Calculated properties

hexagonal Tl2YCuSe3 (P63/mmc, no. 194) by r²SCAN+rVV10 => incompressibility 49 GPa